Computed values

Crystal, Symmetry, System, Functional, Remark, Result
a free-standing (001) film of 6 cation layers cut from polar orthorhombic (Pca21) ZrO2, -, "polar axis c, 1×2 cell, with 1 × (OH⁻ added on the positive face and H⁺ added on the negative face) per 53 Å² cell", PBEsol on r2SCAN+rVV10 geometries, "not checked against measurements; includes the effect of the field from its faces' net charge; rough, as the bare film leaves this phase", "energy change from the bare film (per pair of charges put on the faces, taking up H2O, negative if favorable) -0.115 eV"
the reaction Mo(CO)6* → Mo(CO)5* + CO* on Si-terminated tetragonal MoSi2(112) precovered with 3.6 N(CH3)2 per nm², -, 1.65 nm² cell, harmonic transition-state theory on optB88-vdW//rev-vdW-DF2, "the same calculation in rev-vdW-DF2 missed its lab check on clean surfaces' barriers; may be too fast, as any rise to the separated fragments isn't counted", "log10 of the forward rate constant in s⁻¹ (200 °C) -8.6; log10 of the forward rate constant in s⁻¹ (300 °C) -5.5; log10 of the forward rate constant in s⁻¹ (400 °C) -3.3; log10 of the reaction probability per collision from the gas (300 °C, if the layer doesn't block it) -17.2"
O vacancy near the interface of amorphous Al₂O₃ on monolayer MoS₂, -, "2.1 Å into the amorphous Al2O3 from interface 1, total charge 0, reaction: the O vacancy + H2 → 2 H on its cations", HISS, one path at one site in one model; may include a change elsewhere in the stack; not checked against measurements, forward barrier 0.64 eV; reverse barrier 1.76 eV; reaction energy (final less initial state) -1.12 eV
"gas-phase conversion of the N,N'-dimethylacetamidinate complex Rh(Me-amd)(CO) to RhH(Me-amd)(SH)(CO) by oxidative addition of H₂S", -, "Me-amd: N,N'-dimethylacetamidinate", PBE0-D3(BJ)//ωB97X-D3(BJ), the same calculation in ωB97M-V missed its lab check on transition metals' reaction enthalpies, reaction enthalpy at 298 K -130.3 kJ/mol
bare β-Si₃N₄ (0001) surface, -, "C atom (bonded to 3 H and N; one of 8 alike) of intact adsorbed Zr(NMe2)4, coverage 0.67 × 10¹⁴ cm⁻²", r2SCAN+rVV10, "the surface is metastable, as it has a lower form; partly dissociated, with a bond stretched by over 18%", shortest bond length C-H 1.08 Å; longest bond length C-H 1.10 Å; bond length C-N 1.45 Å; height above the adsorbate-free surface's top heavy atom 4.2 Å
aqueous [Hf(C6H10NO4)(OH)(H2O)2], -, "distorted capped trigonal prismatic, singlet, ligand bound by 2 alcohol O, 1 amine N and 1 carboxyl O; ligand, in any protonation state: bicinate", B3LYP-D4/C-PCM with no outer waters, -, longest bond length from Hf to water 2.352 Å
cubic yttrium sesquioxide, -, "Y-site Cu, Y site in a shell of 6 O, mean radius 2.28 Å, charge states 0 and -1 with net moments of 2 μB and 1 μB respectively, the 0 state being metastable", DD-r2SCAN, -, mass-weighted displacement ΔQ between the charge states (0/-1) 2.78 amu^½ Å; largest displacement of an atom between the charge states (0/-1) 0.16 Å
wurtzite AlN, P63mc, "Ca on Al's site next to Zr on Al's site, charge 0", r2SCAN, "such values missed their lab check, which had only other elements", initial-state Al 2p binding-energy shift from the perfect crystal (one atom 3.8 Å from the defect's centre) 0.35 eV; initial-state Al 2p binding-energy shift from the perfect crystal (one atom 4.0 Å from the defect's centre) -0.18 eV; initial-state Al 2p binding-energy shift from the perfect crystal (one atom 4.2 Å from the defect's centre) -0.29 eV; initial-state Al 2p binding-energy shift from the perfect crystal (mean over 2 atoms 4.5 Å from the defect's centre) 0.24 eV; initial-state Al 2p binding-energy shift from the perfect crystal (mean over 2 atoms 4.6 Å from the defect's centre) -0.21 eV; initial-state Al 2p binding-energy shift from the perfect crystal (one atom 6.2 Å from the defect's centre) 0.40 eV
tetragonal diplatinum silicide, I4/mmm, "isolated [001] wire in vacuum, 0.45 nm in diameter,, 6 atoms per unit cell, composition Pt₄Si₂, T = 300 K, transport along the wire axis", PBEsol + non-self-consistent spin-orbit coupling on rescaled r2SCAN geometries, "not checked against measurements; partly reconstructed from the ideal cut; gapped, so only thermal carriers conduct and the value is very unsure", ballistic conductance 0.510 G₀; ballistic conductance per cross-sectional area 0.256 ×10¹⁵ S/m²; ratio to the bulk's ballistic conductance per area 0.275; ratio to the bulk's conductivity (at the same constant relaxation time) 0.0681
amorphous 3:1:2 indium-gallium-zinc oxide, -, "Zn atom (bonded to 4 O; 2.72 Å from the defect) at an O vacancy (charge 0; the missing O was bonded to 2 In, 1 Ga and 1 Zn; nearest metals In at 1.7 Å, Ga at 1.8 Å, In at 2.7 Å, Zn at 2.7 Å and Ga at 3.6 Å)", LAK on r2SCAN geometries, such values missed their lab check; a learned potential made the glass, quadrupole coupling C_Q of ⁶⁷Zn -23.2 MHz
otherwise H-covered 4H-SiC(11-20), -, "reaction H(g) + CH3* → CH4(g) (abstraction by a radical) at a surface Si atom, a neighbouring C bears H, 1.07 nm² cell", transition-state theory on HSE06-D3(BJ)//r2SCAN+rVV10 with a ωB97M-V cluster correction, r2SCAN+rVV10 missed its lab check on barriers, "log10 of the rate of crossing the barrier in s⁻¹ (from the gas at 1 Torr, per free site, 1100 °C) 1.1; log10 of the rate of crossing the barrier in s⁻¹ (from the gas at 1 Torr, per free site, 1350 °C) 1.8; log10 of the rate of crossing the barrier in s⁻¹ (from the gas at 1 Torr, per free site, 1600 °C) 2.3"
tetragonal Ti₂CN, I4₁/amd, "vacancy-mediated Sn diffusion, alloy with ordered site occupancy, diffusing atom at a Ti lattice site, forming a pair with a missing Ti atom", PBEsol on r2SCAN geometries, not checked against measurements, solute-vacancy binding energy (positive if they attract) 0.30 eV
[Bi(C₂H₄NO₂)₂(H₂O)₃]+ in aqueous media, -, "roughly pentagonal bipyramidal, singlet, ligand bound by 2 amine N and 2 carboxyl O; ligand, in any protonation state: glycinate", ωB97M-V/SMD//B3LYP-D4 with no outer waters, -, HOMO energy -9.919 eV; LUMO energy (may be a diffuse state) 0.538 eV; continuum solvation energy -436.1 kJ/mol; dipole moment (about the center of mass) 19.58 D
"bare, unpassivated (001) surface of the C54 polymorph of TiSi₂", -, "surface Ti atom (bonded to 8 Si, and to C of the adsorbate; 0.1 Å below the adsorbate-free surface's top heavy atom; one of 2 alike) beside intact adsorbed CF, coverage 0.64 × 10¹⁴ cm⁻²", PBEsol ΔSCF on r2SCAN+rVV10 geometries, "its lab check passed, but had no case like this; the thin slab distorts; the surface is metastable, as it has a lower form; its calibration, in a metal, may not carry over; at best metastable, as a reacted form is lower", "core-level Ti 2p3/2 binding energy (from the Fermi level, calibrated to one measured line) 453.76 eV"
"Te-doped InN (P63mc, 2.78% of N sites substituted, 8.9×10²⁰ cm⁻³)", -, "neutral dopants in a periodic supercell, undoped r2SCAN lattice parameters, without SOC", r2SCAN, the same calculation in HSE06 missed its lab check, rise of the absorption edge (undoped host with as many electrons in rigid bands) 1.741 eV; optical effective mass (undoped host with as many electrons in rigid bands) 0.426 m_e; unscreened plasma energy (undoped host with as many electrons in rigid bands) 1.70 eV
reaction H2* + Cl* → HCl* + H* on Si-terminated PtSi(011) (axes b < a < c) precovered with 6.3 Cl per nm², -, slab area 1.58 × 10⁻¹⁴ cm² per cell, harmonic transition-state theory on optB88-vdW//rev-vdW-DF2, "the same calculation in rev-vdW-DF2 missed its lab check on clean surfaces' barriers; the layer rearranges into a higher form than its reference, and a lower one may exist", "log10 of the forward rate constant in s⁻¹ (200 °C, per site at unit coverages) 0.2; log10 of the forward rate constant in s⁻¹ (300 °C, per site at unit coverages) 1.7; log10 of the forward rate constant in s⁻¹ (400 °C, per site at unit coverages) 2.8"
the second transition state in the aqueous cleavage of the Ge-N bond of GeF3-NHGe(OH)3 (a cluster model of the oxidised surface of a nitride of Ge) by HF2⁻, -, "3 further explicit waters, etchant at 1 mol/L, associative path; at this point: 3 H transfers", ωB97M-V/SMD//B3LYP-D4, -, Ge-N Wiberg bond order (bond to the leaving group) 0.82; intrinsic atomic orbital charge on the central Ge 1.82 e; intrinsic atomic orbital charge on the leaving N -1.10 e
amorphous indium-gallium oxide (1:1 In:Ga), -, "O atom (of a hydroxyl; neighbours Ga at 1.87 Å (which has 4 O), In at 2.16 Å (5 O); H at 0.996 Å; 1.0 Å from the defect) at interstitial H (charge +1; as a hydroxyl; nearest metals Ga at 2.3 Å, Ga at 2.5 Å, In at 2.7 Å, In at 2.8 Å and Ga at 3.3 Å), broadening of 1 eV, energy axis shifted so the ZnO peak matches experiment", r2SCAN with half a core hole, such values missed their lab check; a learned potential made the glass; includes a lasting rearrangement of the glass, onset of the O K-edge absorption (where the cross-section reaches 0.25 Mb) 533.49 eV; centroid of the O K-edge absorption (over 528 to 548 eV) 540.38 eV; peak energy of the O K-edge absorption (the only peak) 541.2 eV
Si2N2O, Cmc21, "Al on Si's site next to P on Si's site, charge 0, C1 symmetry", PBEsol at r2SCAN's lattice, -, bond length P-O (at the defect) 1.527 Å
elementary step CH₃CHCH₃* + * → CH₃CCH₃* + H* on Ni₂Al₃(101̄1) with Al termination, -, -, harmonic transition-state theory on r2SCAN+rVV10//rev-vdW-DF2, the same calculation in rev-vdW-DF2 missed its lab check on barriers, "log10 of the forward rate constant in s⁻¹ (200 °C) 0.1; log10 of the forward rate constant in s⁻¹ (300 °C) 2.4; log10 of the forward rate constant in s⁻¹ (400 °C) 4.1; log10 of the backward rate constant in s⁻¹ (300 °C, per site at unit coverages) 3.6"
otherwise H-saturated Si(110) surface, -, "band of the antisymmetric C-H stretch of CH3 bonded to Si (2 modes per cell) at the reacting site after the step SiH3CH3(g) → SiH2CH3* + H* (at two bonded surface atoms (bare Ge and bare Ge)), computational cell 1.3 nm² in area", PBEsol, the product may have lower forms, harmonic wavenumber (intensity-weighted mean) 3042 cm-1
cubic ordered Ga₀.₈₇₅Al₀.₁₂₅As, F4̄3m, "Al-site Hf, ordered phase of the alloy", HSE06, this method missed its lab check, highest stable charge 1 e; lowest stable charge 0.00 e
F-doped Σ5 (001) twist grain boundary in fcc Cu, -, solute concentration at the boundary of 1 atom/0.64 nm², RPBE, the same calculation in r2SCAN missed its lab check, segregation energy from a substitutional site in bulk Cu (negative if bound) (most stable site) -0.64 eV
amorphous 1:2:1 indium-gallium-zinc oxide, -, "O atom (bonded to 1 In and 2 Ga; 2.53 Å from the defect) at an O vacancy holding one H (charge -1; as H on metal; the missing O was bonded to 1 In and 2 Ga; nearest metals Ga at 1.9 Å, Ga at 1.9 Å, Zn at 3.0 Å, Ga at 3.1 Å and Ga at 3.2 Å)", r2SCAN, "not checked against measurements; a learned potential made the glass; it may ionize in a larger cell; metals trap two of the electrons, and in HSE06 such forms are almost never as stable as charge +1; includes a lasting rearrangement of the glass; without the cell's charged background, about 0.2 eV higher per unit of positive charge; with the core hole its sign may differ", initial-state O 1s binding-energy shift (relative to its element's mean in the defect-free film) -0.10 eV; initial-state O 1s binding-energy shift (relative to the same atom without the defect) 0.29 eV